Calculated properties

Q: What does HSE06 hybrid DFT give for a neutral Nb-on-Te antisite in LiNbTe2 (space group P63/mmc) (32-atom cell, from the pure elements) (remark: doubtful: it includes the strain energy of another functional's geometry)?
A: The E_form is 4.83 eV.

Task: estimate the DFT (PBEsol) result for a neutral Ga vacancy defect in triclinic GaInB2As4 (space group P1) (32-atom cell, μi = μi(pure element)).
Answer: E_form 1.83 eV

Task: estimate the MACE-MPA-0 (machine-learned potential) result for a neutral Ga vacancy defect (site 4 of 6) in monoclinic Ga8N7P (space group Cm) (32-atom cell, μi = μi(pure element)).
Answer: E_form 2.58 eV

Q: What does HSE06 hybrid DFT give for a neutral S vacancy defect in a sheet of HfSSe (36-atom cell, μi = μi(pure element)) (remark: doubtful: it includes the strain energy of another functional's geometry)?
A: The E_form is 3.95 eV.

Q: What does optB88-vdW give for a neutral C vacancy defect (site 1 of 3) in trigonal Nb6C5N (space group P-31m) (36-atom cell, μi = μi(pure element)) (remark: doubtful: it includes the strain energy of another functional's geometry)?
A: The E_form is 0.53 eV.

Q: What does r2SCAN+D3(BJ) give for a neutral O vacancy defect (site 4 of 4) in trigonal TiSi3O8 (space group P3) (36-atom cell, μi = μi(pure element)) (remark: doubtful: the cell isn't fully relaxed)?
A: The E_form is 5.66 eV.

Q: What does MACE-MPA-0 (machine-learned potential) give for a neutral Zr interstitial in rhombohedral ZrSnO3 (space group R-3) (40-atom cell, μi = μi(pure element)) (remark: doubtful: it includes the strain energy of another functional's geometry)?
A: The E_form is -1.21 eV.

Task: estimate the PET-MAD-S 1.6 (machine-learned potential) result for a neutral Ba vacancy defect (13-fold site) in tetragonal MgSrBa2 (space group P4mm) (32-atom cell, μi = μi(pure element)).
Answer: E_form 1.31 eV

Q: What does SOGGA give for a neutral Al antisite on the Ga site in tetragonal AlGa2ZnBa (space group I-4m2) (25-atom cell, μi = μi(pure element)) (remark: doubtful: it includes the strain energy of another functional's geometry)?
A: The E_form is 0.42 eV.

Q: What does AM05 give for a neutral O interstitial in orthorhombic Rb2As3 (space group Fmmm) (in the rubidium-rich limit, using a cell of 30 atoms) (remark: doubtful: it includes the strain energy of another functional's geometry)?
A: The E_form is -1.85 eV.

Task: estimate the HSE06+D3(BJ) result for a neutral Se vacancy defect (site 7 of 7) in triclinic Ga4In4SSe7 (space group P1) (32-atom cell, μi = μi(pure element)) (remark: doubtful: it includes the strain energy of another functional's geometry).
Answer: E_form 2.67 eV

Q: What does DFT (PBEsol) give for a neutral Ca vacancy in CaYAuAg (space group F-43m) (32-atom cell, from the pure elements)?
A: The E_form is 2.17 eV.

Q: What does SCAN+rVV10 give for a neutral Sr interstitial in tetragonal YMg4Sr3 (space group P4/mmm) (32-atom cell, μi = μi(pure element)) (remark: doubtful: it includes the strain energy of another functional's geometry)?
A: The E_form is 2.23 eV.

Q: What does r2SCAN+D3(BJ) give for a neutral Pd-on-Cu antisite in NbPd6Cu (space group P4/mmm) (32-atom cell, from the pure elements)?
A: The E_form is 0.19 eV.

Task: estimate the MACE-MPA-0 (machine-learned potential) result for a neutral Mg vacancy defect in monoclinic ZnCdMgSe3 (space group Cm) (36-atom cell, μi = μi(pure element)).
Answer: E_form 3.28 eV

Task: estimate the r2SCAN+D3(BJ)-ATM result for a neutral Ba antisite on the Sr site (site 2 of 2) in orthorhombic Sr3BaS4 (space group Cmmm) (48-atom cell, μi = μi(pure element)).
Answer: E_form 0.12 eV

Q: What does HSE06 hybrid DFT give for a neutral H interstitial in hexagonal SnZr4C2Sb (space group P-6m2) (32-atom cell, μi = μi(pure element)) (remark: doubtful: it includes the strain energy of another functional's geometry)?
A: The E_form is 0.47 eV.

Task: estimate the PET-MAD-S 1.6 (machine-learned potential) result for a neutral Cu vacancy in Hf4CuGa (space group P4/mcc) (24-atom cell, from the pure elements).
Answer: E_form 1.43 eV

Task: estimate the PET-OMAD-S (machine-learned potential) result for a neutral Sb antisite on the Ga site (site 2 of 4) in orthorhombic Ga7AsSb6 (space group Imm2) (28-atom cell, μi = μi(pure element)).
Answer: E_form 1.44 eV

Q: What does r2SCAN-L give for a neutral K-on-Cs antisite in CsKO (space group C2/m) (36-atom cell, from the pure elements) (remark: doubtful: it includes the strain energy of another functional's geometry)?
A: The E_form is 0.07 eV.

Task: estimate the DFT (PBEsol) result for a neutral Br vacancy in Sr2SbBr (space group R-3m) (28-atom cell, from the pure elements) (remark: doubtful).
Answer: E_form 4.00 eV

Q: What does PET-OMAD-S (machine-learned potential) give for a neutral Ge vacancy defect (3-fold site) in monoclinic SnGe6S3Te4 (space group Cm) (28-atom cell, μi = μi(pure element))?
A: The E_form is 0.17 eV.

Task: estimate the r2SCAN meta-GGA result for a neutral Pt vacancy (next to 4 Pd and 8 Pt) in Pt5PdAg2 (space group C2/m) (32-atom cell, from the pure elements).
Answer: E_form 0.92 eV

Q: What does DFT (PBEsol) give for a neutral Te vacancy defect (site 1 of 6) in monoclinic ZnHgCd4Te6 (space group Cm) (36-atom cell, μi = μi(pure element))?
A: The E_form is 2.51 eV.

Q: What does r2SCAN+D3(BJ) give for a neutral Y antisite on the In site in tetragonal InSc2Y3N6 (space group P4mm) (48-atom cell, μi = μi(pure element))?
A: The E_form is -4.15 eV.

Q: What does TM give for a neutral C vacancy defect in hexagonal ZrHfCGe (space group P-6m2) (32-atom cell, μi = μi(pure element)) (remark: doubtful: it includes the strain energy of another functional's geometry)?
A: The E_form is 3.29 eV.

Task: estimate the DFT (PBEsol) result for a neutral Hf vacancy in Y2HfZrN4 (space group P2/m) (64-atom cell, from the pure elements) (remark: doubtful).
Answer: E_form 4.50 eV

Q: What does DFT-LDA give for a neutral Cu vacancy defect in a sheet of copper aluminium ditelluride (36-atom cell, μi = μi(pure element)) (remark: doubtful: it includes the strain energy of another functional's geometry)?
A: The E_form is 0.24 eV.

Q: What does SCAN+rVV10 give for a neutral Te vacancy defect (site 8 of 8) in triclinic BiSb5SeTe8 (space group P1) (30-atom cell, μi = μi(pure element)) (remark: doubtful: it includes the strain energy of another functional's geometry)?
A: The E_form is 1.82 eV.

Task: estimate the r2SCAN+D3(BJ)-ATM result for a neutral N vacancy defect (site 2 of 4) in monoclinic In3Sc5N8 (space group P2/m) (32-atom cell, μi = μi(pure element)).
Answer: E_form 3.16 eV

Q: What does HSE06 hybrid DFT give for a neutral W antisite on the Te site in hexagonal W2Se3Te (space group P-6m2) (48-atom cell, μi = μi(pure element)) (remark: doubtful: it includes the strain energy of another functional's geometry)?
A: The E_form is 4.94 eV.

Q: What does DFT (PBEsol) give for a neutral O interstitial in orthorhombic Zn2AgMg5 (space group Fmmm) (32-atom cell, μi = μi(pure element))?
A: The E_form is -3.59 eV.